TaTi3Cu3 (space group P6mm) was studied in DFT (r2SCAN), where its density of states within about 0.4 eV of the Fermi level equals 1.127 states/eV per atom, its shear modulus (Hill average) equals 59.45 GPa, its Young's modulus (Hill average) equals 157.7 GPa, its energy of mixing from Ta4Cu3 and Ti4Cu3 in the P6/mmm structure equals 12.13 meV/atom, its Poisson's ratio (Hill average) equals 0.326 and its longitudinal speed of sound in a polycrystal equals 5.260 km/s.

Within DFT (PBEsol), a neutral vacant nitrogen site in La<sub>4</sub>Ca<sub>2</sub>As<sub>3</sub>N<sub>2</sub> (space group I4/mmm) (33-atom supercell) is found to have a density of states within about 0.4 eV of the Fermi level of 0.355 states/eV per atom.

A neutral vacant aluminum site (site 1 of 2) in Al<sub>4</sub>CuNiCo<sub>2</sub> (space group Amm2) (32-atom supercell) was studied in DFT (PBEsol), where its density of states within about 0.4 eV of the Fermi level equals 0.551 states/eV per atom.

Within DFT (PBEsol), a zinc dopant on an aluminum site (site 2 of 2) in Al<sub>2</sub>CuAg<sub>3</sub> (space group P3m1) (1 in every 8 substituted) is found to have a density of states within about 0.4 eV of the Fermi level of 0.272 states/eV per atom.

TiB (space group Pnma) was studied in WC, where its density of states within about 0.4 eV of the Fermi level equals 0.554 states/eV per atom.

A nickel dopant on a cobalt site (12-fold site) in Co<sub>7</sub>Ti<sub>4</sub>Ge<sub>3</sub>Si<sub>3</sub> (space group R3m) (1 in every 14 substituted) was studied in DFT (PBEsol), where its density of states within about 0.4 eV of the Fermi level equals 0.755 states/eV per atom.

Within DFT (r2SCAN), Hf5Si4 (space group P41212) is found to have a density of states within about 0.4 eV of the Fermi level of 0.475 states/eV per atom.

Within MS0, Ir<sub>3</sub>Ru (space group P6<sub>3</sub>/mmc) is found to have a density of states within about 0.4 eV of the Fermi level of 1.066 states/eV per atom.

Within hybrid DFT (HSE06), HfV6Ga6 (space group Immm) is found to have a density of states within about 0.4 eV of the Fermi level of 0.606 states/eV per atom.

A neutral vacant nitrogen site in Zr<sub>6</sub>NO<sub>2</sub> (space group Pnnm) (36-atom supercell) was studied in hybrid DFT (HSE06), where its density of states within about 0.4 eV of the Fermi level equals 0.377 states/eV per atom.

Within DFT (LDA), Al<sub>7</sub>Cu<sub>2</sub>Ca<sub>3</sub> (space group C2/m) is found to have a density of states within about 0.4 eV of the Fermi level of 0.386 states/eV per atom.

A nickel dopant on a copper site in CuRh<sub>3</sub> (space group I4/mmm) (1 in every 8 substituted) was studied in hybrid DFT (HSE06), where its density of states within about 0.4 eV of the Fermi level equals 0.774 states/eV per atom.

A silicon dopant on an aluminum site (site 2 of 3) in Al<sub>4</sub>Ag<sub>3</sub>AuSr<sub>2</sub> (space group C222) (1 in every 12 substituted) was studied in mBEEF, where its density of states within about 0.4 eV of the Fermi level equals 0.431 states/eV per atom.

In<sub>2</sub>Rh<sub>3</sub>Y<sub>3</sub> (space group P6<sub>3</sub>/mcm) was studied in hybrid DFT (HSE06), where its density of states within about 0.4 eV of the Fermi level equals 0.510 states/eV per atom.

Within TM, Mg2In3 (space group R-3m) is found to have a density of states within about 0.4 eV of the Fermi level of 0.371 states/eV per atom.

Within PBEsol+D3, neutral aluminum on the magnesium site (site 1 of 2) in AlMg<sub>3</sub>B<sub>8</sub> (space group P6/mmm) (48-atom supercell) is found to have a density of states within about 0.4 eV of the Fermi level of 0.174 states/eV per atom.

Ni<sub>3</sub>CuSr<sub>4</sub>Ge<sub>2</sub>Si<sub>2</sub> (space group Fmm2) was studied in DFT (PBEsol), where its density of states within about 0.4 eV of the Fermi level equals 0.673 states/eV per atom.

Within DFT (r2SCAN), a platinum dopant on a gold site in Zn<sub>5</sub>AuSr<sub>2</sub> (space group P2<sub>1</sub>/m) (1 in every 4 substituted) is found to have a density of states within about 0.4 eV of the Fermi level of 0.475 states/eV per atom.

AlNi<sub>2</sub>O<sub>4</sub> (space group I4<sub>1</sub>/amd) was studied in DFT (r2SCAN), where its density of states within about 0.4 eV of the Fermi level equals 0.430 states/eV per atom, its spin polarisation near the Fermi level equals 91.11 % and its largest spin moment on one atom equals 1.364 μB.

A neutral vacant aluminum site in Al<sub>2</sub>MoTi<sub>3</sub> (space group P-3m1) (54-atom supercell) was studied in DFT (LDA), where its density of states within about 0.4 eV of the Fermi level equals 0.658 states/eV per atom.

Within DFT (r2SCAN), neutral tantalum on the hafnium site in a sheet of TaHf<sub>2</sub>Se<sub>6</sub> (36-atom supercell) is found to have a density of states within about 0.4 eV of the Fermi level of 0.327 states/eV per atom.

WCr (space group Pm-3m) was studied in mBEEF, where its density of states within about 0.4 eV of the Fermi level equals 0.474 states/eV per atom.

Within AM05, Y2Pd3AgAl4 (space group P-4m2) is found to have a density of states within about 0.4 eV of the Fermi level of 0.611 states/eV per atom.

Within DFT (r2SCAN), a silicon dopant on an arsenic site (next to 1 As and 3 Pd) in Pd<sub>3</sub>IrAs<sub>8</sub> (space group R-3) (1 in every 16 substituted) is found to have a density of states within about 0.4 eV of the Fermi level of 0.333 states/eV per atom.